Relaxed structures from a DFT study of Sn on Si's site at the Si core of the Frank partial of vacancy type in SiC (P63mc)

They can include metastable forms and reference structures, such as a clean host or a free molecule. Learned potentials proposed many of the starting structures, and made any amorphous part.

The defect in the dipole's cell (C360Si359Sn), relaxed in r2SCAN:
720
Lattice="15.9459 -19.0004 0.0069 16.0182 19.0004 0.1043 0 0 12.3107" pbc="T T T"
Si 19.47 -8.437 0.049
C 21.249 -9.002 0.052
C 14.195 -6.485 0.05
C 19.475 -6.549 0.072
Si 15.98 -5.928 0.069
Si 21.229 -5.871 0.075
C 16.029 -4.058 0.106
C 21.24 -4.004 0.096
C 10.71 -3.704 0.067
Si 17.792 -3.438 0.111
Si 12.549 -3.334 0.104
C 8.99 2.862 0.12
Si 21.25 3.992 0.147
C 10.689 5.6 0.117
Si 7.117 5.742 0.066
C 16.013 5.927 0.124
C 21.277 5.853 0.106
Si 12.459 6.37 0.12
Si 17.772 6.57 0.116
C 7.125 7.648 0.065
C 12.469 8.247 0.097
C 17.77 8.462 0.091
Si 10.659 8.674 0.087
Si 15.993 9.074 0.091
C 10.661 10.555 0.066
C 17.874 -1.565 0.151
C 12.694 -1.51 0.188
Si 10.983 -0.87 0.236
Si 16.134 -0.936 0.162
Si 21.36 -0.916 0.152
C 16.128 0.929 0.195
Si 14.392 1.549 0.209
Si 19.541 1.55 0.224
C 14.297 3.408 0.164
C 19.495 3.421 0.157
Si 10.736 3.742 0.155
Si 16.035 4.054 0.154
C 11.045 0.918 0.295
C 21.278 0.915 0.307
Si 9.225 1.023 0.399
Si 6.356 0.232 1.222
C 4.493 -0.356 1.343
C 25.257 0.468 1.346
C 8 -3.314 1.405
C 2.631 -2.901 1.443
Si 4.459 -2.305 1.416
Si 0.79 0.326 1.422
C 16.783 -16.748 1.467
C 18.618 -14.199 1.519
C 13.234 -14.021 1.5
Si 15.034 -13.478 1.512
Si 20.406 -13.519 1.548
C 15.042 -11.562 1.542
C 9.73 -11.089 1.517
Si 13.286 -10.814 1.536
C 7.945 -8.381 1.5
Si 11.514 -8.141 1.538
C 6.166 -5.671 1.475
Si 7.971 -5.22 1.461
Si 24.23 -1.105 1.541
C 30.888 -0.302 1.532
Si 27.178 0.609 1.493
C 6.349 2.284 1.479
Si 2.665 2.879 1.468
C 20.4 -11.59 1.575
Si 18.607 -10.995 1.562
C 18.596 -9.096 1.582
C 13.265 -8.924 1.554
C 23.92 -8.758 1.603
Si 16.828 -8.455 1.577
Si 22.113 -8.313 1.597
C 16.841 -6.567 1.605
C 22.107 -6.446 1.613
C 11.519 -6.26 1.556
Si 18.606 -5.938 1.615
Si 13.339 -5.829 1.592
Si 23.852 -5.723 1.604
C 18.641 -4.065 1.644
C 13.398 -3.98 1.639
C 23.801 -3.906 1.613
Si 20.389 -3.407 1.645
Si 9.818 -3.009 1.609
Si 25.446 -3.012 1.611
C 27.36 2.566 1.572
Si 29.191 3.049 1.576
Si 8.039 3.305 1.632
Si 23.877 3.807 1.577
C 8.029 5.214 1.619
C 23.932 5.653 1.588
Si 25.752 6.016 1.601
Si 9.777 6.092 1.647
Si 20.416 6.51 1.643
C 9.796 7.975 1.629
Si 7.98 8.366 1.607
C 15.125 8.417 1.635
C 20.419 8.392 1.621
Si 23.993 8.73 1.608
Si 13.331 8.934 1.632
Si 18.656 9.076 1.625
C 13.323 10.832 1.609
C 18.643 10.975 1.606
Si 11.513 11.286 1.605
Si 22.203 11.419 1.601
Si 16.86 11.629 1.604
C 11.499 13.199 1.592
C 16.844 13.553 1.583
Si 13.234 14.06 1.602
Si 18.641 14.173 1.575
Si 14.998 16.745 1.576
Si 15.182 -3.417 1.65
C 29.194 -2.999 1.701
C 15.279 -1.553 1.699
C 20.491 -1.546 1.685
Si 13.552 -0.915 1.725
Si 18.732 -0.938 1.695
Si 16.961 1.561 1.733
C 11.682 3.319 1.706
C 16.898 3.437 1.697
C 22.094 3.361 1.69
Si 13.412 3.987 1.697
Si 18.643 4.055 1.691
C 13.373 5.837 1.664
C 18.643 5.93 1.658
Si 15.127 6.532 1.659
C 9.952 -1.178 1.804
C 13.571 0.926 1.758
C 18.698 0.927 1.753
Si 11.831 1.505 1.809
Si 22.167 1.516 1.885
C 8.766 -0.068 2.046
C 7.283 -0.557 2.61
Si 24.475 1.28 2.835
Si 7.182 -2.507 2.899
Si 3.567 0.307 2.916
C 14.04 -16.684 3.002
Si 15.873 -16.094 3.012
C 15.913 -14.168 3.046
Si 12.381 -13.286 3.045
Si 8.847 -7.843 3.039
C 8.833 -5.945 3.018
Si 5.315 -4.945 3.006
C 5.348 -3.001 2.966
C 1.72 -0.324 2.952
C 28.06 -0.259 3.032
C 3.587 2.238 2.998
Si 5.405 2.907 3.026
Si 17.713 -13.554 3.062
C 17.716 -11.636 3.093
C 12.383 -11.374 3.07
Si 15.942 -10.965 3.087
Si 21.263 -10.889 3.123
Si 10.636 -10.56 3.06
C 15.934 -9.071 3.109
C 21.249 -9.001 3.131
C 10.6 -8.671 3.07
Si 14.178 -8.362 3.101
Si 19.47 -8.436 3.128
Si 24.797 -8.049 3.141
C 14.194 -6.485 3.128
C 24.796 -6.178 3.139
Si 15.98 -5.928 3.147
Si 10.661 -5.567 3.095
Si 26.521 -5.282 3.135
C 10.71 -3.704 3.145
C 26.487 -3.352 3.127
Si 22.969 -3.321 3.146
Si 28.169 -2.357 3.134
C 23.152 -1.422 3.113
Si 29.959 0.36 3.07
C 24.697 3.1 3.095
Si 26.54 3.349 3.117
C 5.382 4.869 3.08
C 26.599 5.264 3.138
Si 7.117 5.742 3.145
Si 23.074 6.335 3.139
C 7.125 7.648 3.143
C 23.077 8.209 3.145
C 10.662 10.554 3.144
C 21.305 10.849 3.143
C 15.98 10.973 3.148
Si 14.18 11.537 3.149
Si 19.54 11.587 3.141
C 14.16 13.468 3.137
C 19.531 13.507 3.119
Si 15.937 14.181 3.123
C 15.928 16.115 3.109
Si 17.74 16.75 3.09
C 19.475 -6.549 3.151
Si 21.229 -5.87 3.155
C 16.028 -4.058 3.184
C 21.236 -4.003 3.179
Si 17.791 -3.438 3.19
Si 12.549 -3.334 3.182
C 17.874 -1.565 3.229
Si 16.134 -0.935 3.24
Si 21.357 -0.914 3.231
C 8.99 2.862 3.197
C 14.296 3.408 3.241
C 19.494 3.421 3.235
Si 10.736 3.742 3.232
Si 21.249 3.992 3.225
Si 16.034 4.054 3.232
C 10.689 5.6 3.195
C 16.013 5.927 3.202
C 21.277 5.853 3.184
Si 12.459 6.369 3.198
Si 17.772 6.569 3.194
C 12.468 8.247 3.175
C 17.771 8.46 3.169
Si 10.659 8.674 3.165
Si 21.322 8.959 3.156
Si 15.994 9.072 3.169
C 12.694 -1.51 3.265
Si 10.983 -0.87 3.314
C 16.128 0.929 3.273
Si 14.392 1.549 3.287
Si 19.54 1.551 3.302
C 11.046 0.918 3.373
C 21.276 0.916 3.384
Si 9.225 1.023 3.476
Si 6.356 0.232 4.3
C 4.494 -0.356 4.421
C 25.257 0.461 4.422
C 16.781 -16.752 4.545
Si 7.971 -5.22 4.538
C 8 -3.314 4.483
C 2.638 -2.902 4.524
Si 4.463 -2.305 4.495
Si 0.789 0.324 4.5
Si 2.663 2.878 4.545
C 18.616 -14.2 4.597
C 13.231 -14.031 4.577
Si 15.031 -13.484 4.589
Si 20.405 -13.52 4.625
C 15.041 -11.566 4.62
C 9.729 -11.089 4.596
Si 18.606 -10.997 4.64
Si 13.285 -10.816 4.614
C 13.265 -8.925 4.632
C 7.945 -8.381 4.578
Si 11.514 -8.141 4.616
C 11.519 -6.26 4.634
C 6.167 -5.671 4.553
Si 24.228 -1.106 4.617
C 30.891 -0.306 4.612
Si 27.184 0.535 4.553
C 6.349 2.284 4.556
C 27.363 2.529 4.638
Si 14.977 16.752 4.635
C 20.399 -11.591 4.652
C 18.596 -9.097 4.659
C 23.922 -8.753 4.679
Si 16.828 -8.455 4.655
Si 22.116 -8.31 4.674
C 16.841 -6.567 4.682
C 22.114 -6.442 4.689
Si 18.606 -5.937 4.693
Si 13.339 -5.829 4.669
Si 23.862 -5.717 4.679
C 18.639 -4.065 4.723
C 13.397 -3.98 4.716
C 23.837 -3.896 4.677
Si 15.181 -3.417 4.728
Si 20.387 -3.406 4.724
Si 9.818 -3.009 4.687
Si 25.492 -2.984 4.67
C 29.112 -2.942 4.667
Si 29.185 3.032 4.651
Si 8.039 3.305 4.71
Si 23.876 3.806 4.655
C 8.029 5.214 4.696
C 23.932 5.652 4.666
C 13.373 5.837 4.741
C 18.642 5.93 4.736
Si 25.752 6.015 4.68
Si 9.777 6.092 4.725
Si 15.127 6.532 4.737
Si 20.415 6.51 4.721
C 9.796 7.975 4.707
Si 7.981 8.368 4.684
C 15.125 8.417 4.712
C 20.419 8.392 4.699
Si 23.994 8.73 4.685
Si 13.329 8.932 4.71
Si 18.657 9.076 4.703
C 13.32 10.829 4.688
C 18.645 10.974 4.684
Si 11.511 11.289 4.681
Si 22.203 11.419 4.679
Si 16.862 11.628 4.682
C 11.497 13.204 4.669
C 16.849 13.551 4.662
Si 13.221 14.075 4.663
Si 18.644 14.173 4.654
C 15.279 -1.553 4.777
C 20.49 -1.545 4.764
Si 13.552 -0.915 4.803
Si 18.731 -0.937 4.773
C 13.571 0.926 4.835
C 18.698 0.927 4.831
Si 16.961 1.561 4.811
C 11.682 3.319 4.784
C 16.898 3.437 4.774
C 22.093 3.361 4.768
Si 13.412 3.986 4.775
Si 18.643 4.055 4.769
C 9.952 -1.178 4.882
Si 11.831 1.505 4.886
Si 22.168 1.516 4.961
C 8.767 -0.068 5.123
C 7.284 -0.557 5.688
Si 24.479 1.278 5.908
C 5.352 -3.001 6.044
Si 7.184 -2.507 5.977
C 1.719 -0.325 6.029
Si 3.567 0.306 5.993
C 14.039 -16.689 6.08
Si 15.872 -16.096 6.089
C 15.912 -14.171 6.123
Si 17.712 -13.556 6.139
Si 12.38 -13.29 6.12
C 12.382 -11.377 6.147
Si 10.636 -10.56 6.137
C 10.601 -8.67 6.148
Si 8.847 -7.843 6.117
C 8.833 -5.945 6.096
Si 5.316 -4.945 6.084
C 28.057 -0.268 6.115
Si 29.959 0.356 6.148
C 3.586 2.237 6.076
Si 5.404 2.907 6.104
C 17.715 -11.637 6.171
Si 15.941 -10.967 6.164
Si 21.263 -10.888 6.199
C 15.934 -9.072 6.186
C 21.25 -9 6.208
Si 14.177 -8.362 6.178
Si 19.471 -8.436 6.204
Si 24.797 -8.047 6.219
C 14.194 -6.485 6.205
C 19.478 -6.548 6.228
C 24.798 -6.175 6.217
Si 15.979 -5.928 6.224
Si 21.232 -5.868 6.231
Si 10.661 -5.567 6.172
Si 26.52 -5.276 6.213
C 10.71 -3.704 6.223
Si 22.986 -3.32 6.215
C 26.488 -3.345 6.207
Si 28.157 -2.341 6.178
C 23.155 -1.423 6.189
C 24.697 3.097 6.171
Si 26.542 3.332 6.187
C 5.382 4.869 6.157
C 26.599 5.256 6.212
Si 7.117 5.742 6.222
Si 23.073 6.335 6.216
C 7.125 7.649 6.22
C 23.077 8.209 6.222
C 17.77 8.461 6.246
Si 10.659 8.674 6.243
Si 21.322 8.959 6.233
Si 15.993 9.073 6.246
C 10.662 10.555 6.221
C 21.306 10.849 6.22
C 15.977 10.975 6.224
Si 14.177 11.542 6.22
Si 19.541 11.586 6.218
C 14.152 13.483 6.2
C 19.534 13.506 6.196
Si 15.933 14.182 6.195
C 15.909 16.114 6.172
Si 17.733 16.75 6.16
C 16.026 -4.058 6.261
C 21.247 -4.002 6.251
Si 17.788 -3.437 6.267
Si 12.549 -3.334 6.26
C 17.873 -1.565 6.307
C 12.694 -1.51 6.343
Si 16.134 -0.935 6.318
Si 21.359 -0.915 6.308
C 8.99 2.862 6.275
C 14.296 3.408 6.319
C 19.494 3.421 6.313
Si 10.735 3.742 6.31
Si 21.249 3.992 6.302
Si 16.034 4.054 6.31
C 10.689 5.6 6.272
C 16.012 5.927 6.28
C 21.276 5.853 6.262
Si 12.458 6.368 6.275
Si 17.772 6.569 6.271
C 12.467 8.245 6.253
Si 10.983 -0.87 6.392
C 16.128 0.929 6.35
Si 14.392 1.549 6.364
Si 19.542 1.551 6.38
C 11.046 0.918 6.451
C 21.279 0.916 6.462
Si 9.225 1.023 6.554
Si 6.357 0.232 7.378
C 4.494 -0.356 7.498
C 25.256 0.462 7.5
C 16.781 -16.752 7.622
C 6.167 -5.671 7.631
Si 7.971 -5.22 7.617
C 8 -3.314 7.561
C 2.638 -2.902 7.594
Si 4.463 -2.305 7.57
Si 0.789 0.324 7.578
Si 27.184 0.536 7.631
C 6.35 2.284 7.634
Si 2.664 2.878 7.623
C 18.616 -14.2 7.674
C 13.231 -14.031 7.654
Si 15.031 -13.484 7.667
Si 20.405 -13.52 7.702
C 15.041 -11.566 7.697
C 20.399 -11.591 7.729
C 9.729 -11.089 7.671
Si 18.606 -10.997 7.716
Si 13.286 -10.816 7.69
C 18.596 -9.097 7.736
C 13.265 -8.925 7.709
Si 16.828 -8.455 7.732
C 7.945 -8.381 7.656
Si 11.514 -8.141 7.693
C 11.519 -6.26 7.711
Si 13.339 -5.828 7.747
Si 25.492 -2.984 7.75
C 29.112 -2.941 7.699
Si 24.228 -1.106 7.695
C 30.892 -0.306 7.689
C 27.363 2.53 7.714
Si 29.186 3.032 7.728
Si 23.876 3.807 7.731
C 23.932 5.653 7.742
C 11.497 13.205 7.744
C 16.849 13.551 7.735
Si 13.221 14.075 7.732
Si 18.644 14.173 7.729
Si 14.977 16.752 7.704
C 23.922 -8.753 7.756
Si 22.116 -8.31 7.751
C 16.841 -6.567 7.759
C 22.114 -6.442 7.766
Si 18.606 -5.937 7.769
Si 23.862 -5.716 7.757
C 18.639 -4.065 7.797
C 13.397 -3.98 7.794
C 23.837 -3.895 7.753
Si 15.181 -3.417 7.806
Si 20.387 -3.406 7.795
Si 9.818 -3.009 7.765
C 20.49 -1.545 7.84
Si 8.039 3.305 7.787
C 22.093 3.362 7.845
Si 18.643 4.055 7.847
C 8.029 5.214 7.773
C 13.373 5.837 7.819
C 18.643 5.93 7.814
Si 25.752 6.016 7.753
Si 9.777 6.092 7.802
Si 15.127 6.532 7.814
Si 20.416 6.51 7.798
C 9.796 7.975 7.784
Si 7.98 8.368 7.761
C 15.125 8.417 7.79
C 20.419 8.392 7.776
Si 23.993 8.73 7.762
Si 13.329 8.932 7.786
Si 18.657 9.076 7.78
C 13.32 10.83 7.761
C 18.645 10.974 7.761
Si 11.511 11.289 7.757
Si 22.203 11.419 7.757
Si 16.862 11.628 7.758
C 15.279 -1.553 7.855
Si 13.552 -0.915 7.88
Si 18.732 -0.937 7.85
C 13.571 0.926 7.913
C 18.699 0.927 7.908
Si 16.961 1.561 7.889
C 11.682 3.319 7.861
C 16.898 3.437 7.852
Si 13.412 3.986 7.853
C 9.952 -1.178 7.96
Si 11.831 1.505 7.964
Si 22.168 1.517 8.039
C 8.766 -0.068 8.201
C 7.283 -0.557 8.766
Si 24.478 1.283 8.983
C 5.348 -3.001 9.122
Si 7.182 -2.507 9.055
C 1.72 -0.324 9.106
Si 3.567 0.307 9.07
C 14.04 -16.684 9.158
Si 15.874 -16.094 9.167
C 15.913 -14.168 9.201
Si 17.713 -13.554 9.216
Si 12.381 -13.284 9.196
C 17.716 -11.635 9.248
C 12.383 -11.374 9.225
Si 15.942 -10.965 9.241
Si 10.636 -10.56 9.214
C 10.6 -8.67 9.225
Si 8.847 -7.843 9.195
C 8.833 -5.945 9.173
Si 5.315 -4.945 9.162
Si 28.169 -2.354 9.222
C 28.059 -0.258 9.197
Si 29.96 0.361 9.225
C 3.587 2.238 9.153
Si 5.405 2.907 9.181
C 24.698 3.102 9.247
C 5.383 4.869 9.234
C 15.928 16.115 9.236
Si 17.74 16.75 9.231
Si 21.263 -10.889 9.276
C 15.934 -9.071 9.263
C 21.249 -9.001 9.284
Si 14.178 -8.362 9.255
Si 19.47 -8.436 9.281
Si 24.796 -8.049 9.297
C 14.194 -6.485 9.283
C 19.475 -6.549 9.304
C 24.796 -6.178 9.295
Si 15.98 -5.928 9.301
Si 21.229 -5.87 9.307
Si 10.661 -5.567 9.25
Si 26.521 -5.281 9.291
C 16.028 -4.058 9.338
C 21.237 -4.003 9.323
C 10.71 -3.704 9.301
Si 17.791 -3.438 9.344
C 26.488 -3.351 9.287
Si 12.549 -3.334 9.337
Si 22.97 -3.321 9.283
C 23.153 -1.422 9.265
Si 26.54 3.353 9.256
C 26.599 5.267 9.285
C 10.689 5.6 9.35
Si 7.117 5.742 9.299
C 21.277 5.853 9.339
Si 23.074 6.335 9.293
Si 17.772 6.569 9.349
C 7.125 7.648 9.297
C 12.468 8.247 9.33
C 23.077 8.209 9.3
C 17.771 8.46 9.324
Si 10.659 8.674 9.32
Si 21.322 8.959 9.311
Si 15.994 9.072 9.324
C 10.662 10.555 9.298
C 21.305 10.849 9.298
C 15.98 10.973 9.301
Si 14.18 11.537 9.292
Si 19.54 11.587 9.296
C 14.159 13.469 9.264
C 19.531 13.507 9.274
Si 15.936 14.181 9.267
C 17.874 -1.565 9.385
C 12.693 -1.51 9.421
Si 16.134 -0.935 9.395
Si 21.358 -0.914 9.385
C 16.128 0.929 9.428
Si 14.392 1.549 9.442
C 8.99 2.862 9.353
C 14.296 3.408 9.397
C 19.494 3.422 9.39
Si 10.735 3.742 9.388
Si 21.249 3.992 9.38
Si 16.034 4.054 9.387
C 16.013 5.927 9.357
Si 12.459 6.369 9.353
Si 10.983 -0.87 9.469
C 11.045 0.918 9.528
C 21.279 0.916 9.54
Si 19.541 1.551 9.457
Si 9.225 1.023 9.632
Si 6.356 0.232 10.455
C 8 -3.314 10.639
Si 4.459 -2.305 10.649
C 4.493 -0.356 10.576
C 25.258 0.471 10.576
C 16.784 -16.748 10.7
C 13.235 -14.02 10.731
Si 15.034 -13.478 10.744
C 9.73 -11.088 10.75
C 7.945 -8.381 10.733
C 6.166 -5.671 10.708
Si 7.971 -5.22 10.694
C 29.194 -2.995 10.666
C 2.631 -2.901 10.675
Si 0.791 0.326 10.655
Si 27.182 0.609 10.688
C 6.349 2.285 10.711
Si 2.666 2.879 10.7
C 18.618 -14.199 10.752
Si 20.406 -13.519 10.78
C 15.042 -11.562 10.775
C 20.4 -11.59 10.807
Si 18.607 -10.995 10.794
Si 13.286 -10.814 10.768
C 18.596 -9.096 10.813
C 13.265 -8.924 10.787
C 23.92 -8.758 10.832
Si 16.828 -8.455 10.809
Si 22.113 -8.313 10.828
Si 11.514 -8.141 10.771
C 16.841 -6.566 10.837
C 22.107 -6.446 10.843
C 11.519 -6.26 10.789
Si 18.606 -5.938 10.847
Si 13.339 -5.829 10.824
Si 23.852 -5.723 10.832
C 23.801 -3.906 10.818
Si 9.818 -3.009 10.843
Si 25.447 -3.012 10.811
Si 24.231 -1.104 10.77
C 30.891 -0.302 10.768
C 27.361 2.569 10.779
Si 29.191 3.05 10.802
Si 23.877 3.807 10.809
C 23.932 5.654 10.82
Si 25.752 6.017 10.831
Si 7.98 8.366 10.838
Si 23.993 8.73 10.84
C 13.323 10.832 10.839
C 18.643 10.975 10.839
Si 11.513 11.287 10.833
Si 22.203 11.419 10.834
Si 16.86 11.63 10.836
C 11.499 13.201 10.821
C 16.844 13.553 10.814
Si 13.233 14.063 10.793
Si 18.641 14.174 10.808
Si 14.998 16.746 10.763
C 18.641 -4.065 10.876
C 13.398 -3.98 10.872
Si 15.182 -3.417 10.883
Si 20.389 -3.407 10.875
C 15.279 -1.553 10.932
C 20.492 -1.546 10.918
Si 18.733 -0.938 10.928
Si 8.039 3.305 10.865
C 11.682 3.319 10.939
C 16.898 3.437 10.93
C 22.094 3.362 10.923
Si 13.412 3.987 10.931
Si 18.643 4.055 10.925
C 8.029 5.214 10.851
C 13.373 5.837 10.897
C 18.643 5.93 10.892
Si 9.777 6.092 10.88
Si 15.127 6.532 10.892
Si 20.416 6.51 10.876
C 9.796 7.975 10.862
C 15.125 8.417 10.868
C 20.419 8.392 10.854
Si 13.331 8.934 10.864
Si 18.656 9.076 10.858
C 9.952 -1.178 11.037
Si 13.552 -0.915 10.958
C 13.571 0.926 10.991
C 18.699 0.927 10.986
Si 11.831 1.505 11.042
Si 16.961 1.561 10.966
Si 22.168 1.516 11.119
C 8.766 -0.068 11.279
C 7.283 -0.557 11.843
Si 7.182 -2.507 12.132
Si 3.567 0.306 12.148
Si 24.477 1.283 12.065
C 14.056 -16.652 12.235
Si 15.883 -16.078 12.245
Si 5.314 -4.945 12.239
C 5.348 -3.001 12.199
C 1.719 -0.323 12.185
C 3.587 2.238 12.231
C 15.919 -14.158 12.279
Si 17.716 -13.549 12.294
Si 12.382 -13.283 12.275
C 17.718 -11.633 12.326
C 12.384 -11.373 12.303
Si 15.943 -10.964 12.32
Si 10.636 -10.56 12.292
C 15.935 -9.07 12.341
C 10.6 -8.67 12.303
Si 14.178 -8.361 12.334
Si 8.847 -7.843 12.272
C 8.833 -5.945 12.251
Si 10.661 -5.567 12.328
Sn 28.11 -2.239 12.337
C 23.157 -1.423 12.344
C 28.069 -0.029 12.262
Si 29.981 0.415 12.301
Si 5.405 2.907 12.259
C 24.698 3.102 12.326
Si 26.54 3.352 12.341
C 5.382 4.87 12.312
C 15.906 16.116 12.328
Si 17.73 16.751 12.316
Si 21.263 -10.889 12.355
Si 24.79 -8.058 12.374
C 24.781 -6.193 12.373
Si 26.499 -5.317 12.369
C 26.327 -3.448 12.365
Si 22.977 -3.323 12.37
C 26.6 5.266 12.367
Si 23.074 6.335 12.372
C 23.077 8.209 12.378
Si 21.322 8.959 12.389
C 21.305 10.849 12.376
C 15.976 10.977 12.38
Si 14.176 11.545 12.375
Si 19.539 11.587 12.374
C 14.15 13.488 12.355
C 19.53 13.507 12.352
Si 15.931 14.184 12.35
